r²SCAN+rVV10 run on rhombohedral Ni₅Si₂Te₈ in R3̄m finished: centroid of the occupied nickel d states = -2.82 eV
DFT-r2SCAN run on Ni3SnSiP in Cmc21 finished: centroid of the occupied nickel d states = -2.66 eV